crystal	case	functional	remark	electronic energy of the triplet relative to the singlet [eV]
gaseous La(SH)2⁻	singlet, anion of: bis(sulfanyl)lanthanum	ωB97M-V//ωB97X-D3(BJ)	a ground state's spin is unsure	0.48